Calculated properties

crystal	space group	system	theory	remark	result
columbite calcium metaniobate	-	temperature: 300, mass of: Nb, mass: 180.9	Boltzmann equation in the hybrid HSE06, with Nb's mass set to 180.9	-	average lattice thermal conductivity at room temperature from the Boltzmann transport equation (HSE06, mass of one element changed) 3.46 W/(m K); lattice thermal conductivity along the most conductive direction at room temperature from the Boltzmann transport equation (HSE06, atomic mass of one element changed) 5.13 W/(m K); lattice thermal conductivity along the least conductive direction at room temperature (BTE, HSE06, atomic mass of one element changed) 2.62 W/(m K); ratio of maximum to minimum directional lattice thermal conductivity at room temperature from the Boltzmann transport equation with HSE06 and a modified atomic mass for one element 1.96; average κ_L without isotope scattering at room temperature (HSE06 BTE, one element's mass modified) 3.49 W/(m K); average fractional linewidth Γ/ω at room temperature from the HSE06 phonon BTE with a fictitious mass for one atomic species 2.14 %
BeZnSi2As4	I-42m, tetragonal	temperature: 300, mass of: Si, mass: 72.6	Boltzmann equation in the hybrid HSE06, with Si's mass set to 72.6	-	average lattice thermal conductivity at room temperature from the Boltzmann transport equation (HSE06, mass of one element changed) 35.32 W/(m K); lattice thermal conductivity along the most conductive direction at room temperature from the Boltzmann transport equation (HSE06, atomic mass of one element changed) 37.90 W/(m K); lattice thermal conductivity along the least conductive direction at room temperature (BTE, HSE06, atomic mass of one element changed) 30.17 W/(m K); ratio of maximum to minimum directional lattice thermal conductivity at room temperature from the Boltzmann transport equation with HSE06 and a modified atomic mass for one element 1.26; average κ_L without isotope scattering at room temperature (HSE06 BTE, one element's mass modified) 36.49 W/(m K); average fractional linewidth Γ/ω at room temperature from the HSE06 phonon BTE with a fictitious mass for one atomic species 0.40 %
CdSnSbP	Cc, monoclinic	temperature: 300, mass of: P, mass: 121.8	Boltzmann equation in the hybrid HSE06, with P's mass set to 121.8	-	average lattice thermal conductivity at room temperature from the Boltzmann transport equation (HSE06, mass of one element changed) 7.00 W/(m K); lattice thermal conductivity along the most conductive direction at room temperature from the Boltzmann transport equation (HSE06, atomic mass of one element changed) 7.57 W/(m K); lattice thermal conductivity along the least conductive direction at room temperature (BTE, HSE06, atomic mass of one element changed) 6.56 W/(m K); ratio of maximum to minimum directional lattice thermal conductivity at room temperature from the Boltzmann transport equation with HSE06 and a modified atomic mass for one element 1.15; average κ_L without isotope scattering at room temperature (HSE06 BTE, one element's mass modified) 7.07 W/(m K); average fractional linewidth Γ/ω at room temperature from the HSE06 phonon BTE with a fictitious mass for one atomic species 1.20 %
In2AlP3	I-4m2	temperature: 300, mass of: P, mass: 121.8	Boltzmann equation in the hybrid HSE06, with P's mass set to 121.8	-	average lattice thermal conductivity at room temperature from the Boltzmann transport equation (HSE06, mass of one element changed) 24.43 W/(m K); lattice thermal conductivity along the most conductive direction at room temperature from the Boltzmann transport equation (HSE06, atomic mass of one element changed) 27.48 W/(m K); lattice thermal conductivity along the least conductive direction at room temperature (BTE, HSE06, atomic mass of one element changed) 18.35 W/(m K); ratio of maximum to minimum directional lattice thermal conductivity at room temperature from the Boltzmann transport equation with HSE06 and a modified atomic mass for one element 1.50; average κ_L without isotope scattering at room temperature (HSE06 BTE, one element's mass modified) 24.46 W/(m K); average fractional linewidth Γ/ω at room temperature from the HSE06 phonon BTE with a fictitious mass for one atomic species 0.44 %
rock-salt calcium polonide	-	temperature: 300, mass of: Ca, mass: 60.0	Boltzmann equation in the hybrid HSE06, with Ca's mass set to 60	-	average lattice thermal conductivity at room temperature from the Boltzmann transport equation (HSE06, mass of one element changed) 6.31 W/(m K); lattice thermal conductivity along the most conductive direction at room temperature from the Boltzmann transport equation (HSE06, atomic mass of one element changed) 6.31 W/(m K); lattice thermal conductivity along the least conductive direction at room temperature (BTE, HSE06, atomic mass of one element changed) 6.31 W/(m K); ratio of maximum to minimum directional lattice thermal conductivity at room temperature from the Boltzmann transport equation with HSE06 and a modified atomic mass for one element 1.00; average κ_L without isotope scattering at room temperature (HSE06 BTE, one element's mass modified) 6.33 W/(m K); average fractional linewidth Γ/ω at room temperature from the HSE06 phonon BTE with a fictitious mass for one atomic species 1.86 %
RuGa2	Fddd, orthorhombic	temperature: 300, grain: 20, mass of: Ga, mass: 16.0	Boltzmann equation in the hybrid HSE06, with Ga's mass set to 16	-	average lattice thermal conductivity at room temperature from the Boltzmann transport equation (HSE06, mass of one element changed) 13.56 W/(m K); lattice thermal conductivity along the most conductive direction at room temperature from the Boltzmann transport equation (HSE06, atomic mass of one element changed) 17.40 W/(m K); lattice thermal conductivity along the least conductive direction at room temperature (BTE, HSE06, atomic mass of one element changed) 11.47 W/(m K); ratio of maximum to minimum directional lattice thermal conductivity at room temperature from the Boltzmann transport equation with HSE06 and a modified atomic mass for one element 1.52; average κ_L without isotope scattering at room temperature (HSE06 BTE, one element's mass modified) 14.04 W/(m K); average fractional linewidth Γ/ω at room temperature from the HSE06 phonon BTE with a fictitious mass for one atomic species 1.42 %
Mn(SeO3)2	P21/c	temperature: 300, grain: 50, mass of: O, mass: 32.0	Boltzmann equation in the hybrid HSE06, with O's mass set to 32	without scattering by spins	average lattice thermal conductivity at room temperature from the Boltzmann transport equation (HSE06, mass of one element changed) 8.12 W/(m K); lattice thermal conductivity along the most conductive direction at room temperature from the Boltzmann transport equation (HSE06, atomic mass of one element changed) 11.31 W/(m K); lattice thermal conductivity along the least conductive direction at room temperature (BTE, HSE06, atomic mass of one element changed) 5.11 W/(m K); ratio of maximum to minimum directional lattice thermal conductivity at room temperature from the Boltzmann transport equation with HSE06 and a modified atomic mass for one element 2.21; average κ_L without isotope scattering at room temperature (HSE06 BTE, one element's mass modified) 8.18 W/(m K); HSE06 phonon BTE thermal conductivity in the a direction at room temperature with a modified mass for one atomic species 11.30 W/(m K)
CuGa3As2Te2	P-4m2, tetragonal	temperature: 300, mass of: Te, mass: 74.9	Boltzmann equation in the hybrid HSE06, with Te's mass set to 74.9	-	average lattice thermal conductivity at room temperature from the Boltzmann transport equation (HSE06, mass of one element changed) 12.49 W/(m K); lattice thermal conductivity along the most conductive direction at room temperature from the Boltzmann transport equation (HSE06, atomic mass of one element changed) 14.17 W/(m K); lattice thermal conductivity along the least conductive direction at room temperature (BTE, HSE06, atomic mass of one element changed) 9.13 W/(m K); ratio of maximum to minimum directional lattice thermal conductivity at room temperature from the Boltzmann transport equation with HSE06 and a modified atomic mass for one element 1.55; average κ_L without isotope scattering at room temperature (HSE06 BTE, one element's mass modified) 12.67 W/(m K); average fractional linewidth Γ/ω at room temperature from the HSE06 phonon BTE with a fictitious mass for one atomic species 1.07 %
LuInO3	R-3	temperature: 300, mass of: Lu, mass: 88.9	Boltzmann equation in the hybrid HSE06, with Lu's mass set to 88.9	-	average lattice thermal conductivity at room temperature from the Boltzmann transport equation (HSE06, mass of one element changed) 12.56 W/(m K); lattice thermal conductivity along the most conductive direction at room temperature from the Boltzmann transport equation (HSE06, atomic mass of one element changed) 12.68 W/(m K); lattice thermal conductivity along the least conductive direction at room temperature (BTE, HSE06, atomic mass of one element changed) 12.33 W/(m K); ratio of maximum to minimum directional lattice thermal conductivity at room temperature from the Boltzmann transport equation with HSE06 and a modified atomic mass for one element 1.03; average κ_L without isotope scattering at room temperature (HSE06 BTE, one element's mass modified) 12.57 W/(m K); average fractional linewidth Γ/ω at room temperature from the HSE06 phonon BTE with a fictitious mass for one atomic species 1.96 %
K2Fe4O7	P-31m	temperature: 300, mass of: K, mass: 7.0	Boltzmann equation in the hybrid HSE06, with K's mass set to 7	without scattering by spins	average lattice thermal conductivity at room temperature from the Boltzmann transport equation (HSE06, mass of one element changed) 5.17 W/(m K); lattice thermal conductivity along the most conductive direction at room temperature from the Boltzmann transport equation (HSE06, atomic mass of one element changed) 5.67 W/(m K); lattice thermal conductivity along the least conductive direction at room temperature (BTE, HSE06, atomic mass of one element changed) 4.16 W/(m K); ratio of maximum to minimum directional lattice thermal conductivity at room temperature from the Boltzmann transport equation with HSE06 and a modified atomic mass for one element 1.36; average κ_L without isotope scattering at room temperature (HSE06 BTE, one element's mass modified) 5.17 W/(m K); HSE06 phonon BTE thermal conductivity in the a direction at room temperature with a modified mass for one atomic species 5.67 W/(m K)
scandium zirconate	P-1, triclinic	temperature: 300, mass of: Sc, mass: 91.2	Boltzmann equation in the hybrid HSE06, with Sc's mass set to 91.2	-	average lattice thermal conductivity at room temperature from the Boltzmann transport equation (HSE06, mass of one element changed) 3.25 W/(m K); lattice thermal conductivity along the most conductive direction at room temperature from the Boltzmann transport equation (HSE06, atomic mass of one element changed) 3.87 W/(m K); lattice thermal conductivity along the least conductive direction at room temperature (BTE, HSE06, atomic mass of one element changed) 2.84 W/(m K); ratio of maximum to minimum directional lattice thermal conductivity at room temperature from the Boltzmann transport equation with HSE06 and a modified atomic mass for one element 1.37; average κ_L without isotope scattering at room temperature (HSE06 BTE, one element's mass modified) 3.25 W/(m K); average fractional linewidth Γ/ω at room temperature from the HSE06 phonon BTE with a fictitious mass for one atomic species 3.68 %
zinc metagermanate ilmenite	-	temperature: 300, mass of: Zn, mass: 24.3	Boltzmann equation in the hybrid HSE06, with Zn's mass set to 24.3	-	average lattice thermal conductivity at room temperature from the Boltzmann transport equation (HSE06, mass of one element changed) 11.70 W/(m K); lattice thermal conductivity along the most conductive direction at room temperature from the Boltzmann transport equation (HSE06, atomic mass of one element changed) 13.47 W/(m K); lattice thermal conductivity along the least conductive direction at room temperature (BTE, HSE06, atomic mass of one element changed) 8.17 W/(m K); ratio of maximum to minimum directional lattice thermal conductivity at room temperature from the Boltzmann transport equation with HSE06 and a modified atomic mass for one element 1.65; average κ_L without isotope scattering at room temperature (HSE06 BTE, one element's mass modified) 11.87 W/(m K); average fractional linewidth Γ/ω at room temperature from the HSE06 phonon BTE with a fictitious mass for one atomic species 1.79 %
Al3O3(PO4)	R3m, rhombohedral	temperature: 300, mass of: Al, mass: 138.9	Boltzmann equation in the hybrid HSE06, with Al's mass set to 138.9	-	average lattice thermal conductivity at room temperature from the Boltzmann transport equation (HSE06, mass of one element changed) 12.04 W/(m K); lattice thermal conductivity along the most conductive direction at room temperature from the Boltzmann transport equation (HSE06, atomic mass of one element changed) 12.24 W/(m K); lattice thermal conductivity along the least conductive direction at room temperature (BTE, HSE06, atomic mass of one element changed) 11.64 W/(m K); ratio of maximum to minimum directional lattice thermal conductivity at room temperature from the Boltzmann transport equation with HSE06 and a modified atomic mass for one element 1.05; average κ_L without isotope scattering at room temperature (HSE06 BTE, one element's mass modified) 12.05 W/(m K); average fractional linewidth Γ/ω at room temperature from the HSE06 phonon BTE with a fictitious mass for one atomic species 1.34 %
GaGeO3	P-31m, trigonal	temperature: 300, mass of: Ga, mass: 300.0	Boltzmann equation in the hybrid HSE06, with Ga's mass set to 300	-	average lattice thermal conductivity at room temperature from the Boltzmann transport equation (HSE06, mass of one element changed) 19.77 W/(m K); lattice thermal conductivity along the most conductive direction at room temperature from the Boltzmann transport equation (HSE06, atomic mass of one element changed) 21.69 W/(m K); lattice thermal conductivity along the least conductive direction at room temperature (BTE, HSE06, atomic mass of one element changed) 15.93 W/(m K); ratio of maximum to minimum directional lattice thermal conductivity at room temperature from the Boltzmann transport equation with HSE06 and a modified atomic mass for one element 1.36; average κ_L without isotope scattering at room temperature (HSE06 BTE, one element's mass modified) 20.29 W/(m K); average fractional linewidth Γ/ω at room temperature from the HSE06 phonon BTE with a fictitious mass for one atomic species 1.10 %
RhAs2	P21/c	temperature: 300, grain: 20, mass of: As, mass: 28.1	Boltzmann equation in the hybrid HSE06, with As's mass set to 28.1	-	average lattice thermal conductivity at room temperature from the Boltzmann transport equation (HSE06, mass of one element changed) 43.96 W/(m K); lattice thermal conductivity along the most conductive direction at room temperature from the Boltzmann transport equation (HSE06, atomic mass of one element changed) 49.13 W/(m K); lattice thermal conductivity along the least conductive direction at room temperature (BTE, HSE06, atomic mass of one element changed) 37.51 W/(m K); ratio of maximum to minimum directional lattice thermal conductivity at room temperature from the Boltzmann transport equation with HSE06 and a modified atomic mass for one element 1.31; average κ_L without isotope scattering at room temperature (HSE06 BTE, one element's mass modified) 43.96 W/(m K); average fractional linewidth Γ/ω at room temperature from the HSE06 phonon BTE with a fictitious mass for one atomic species 0.32 %
AgCd2InS4	Cm, monoclinic	temperature: 300, mass of: Cd, mass: 65.4	Boltzmann equation in the hybrid HSE06, with Cd's mass set to 65.4	-	average lattice thermal conductivity at room temperature from the Boltzmann transport equation (HSE06, mass of one element changed) 2.12 W/(m K); lattice thermal conductivity along the most conductive direction at room temperature from the Boltzmann transport equation (HSE06, atomic mass of one element changed) 2.57 W/(m K); lattice thermal conductivity along the least conductive direction at room temperature (BTE, HSE06, atomic mass of one element changed) 1.85 W/(m K); ratio of maximum to minimum directional lattice thermal conductivity at room temperature from the Boltzmann transport equation with HSE06 and a modified atomic mass for one element 1.39; average κ_L without isotope scattering at room temperature (HSE06 BTE, one element's mass modified) 2.13 W/(m K); average fractional linewidth Γ/ω at room temperature from the HSE06 phonon BTE with a fictitious mass for one atomic species 2.63 %